First-principles data

r²SCAN run on zirconium disilicide (space group Cmcm, #63), bound B–vacancy pair, with the vacancy on the Si site,, most stable of the nonequivalent Si vacancy sites, B neighboring 2 Si finished: B vibrational energy ħω (lowest of three modes, frozen host lattice) = 41 meV, B vibrational energy ħω (middle of three modes, frozen host lattice) = 48 meV, energy of the highest of the three local vibrational modes of B in a frozen host lattice = 68 meV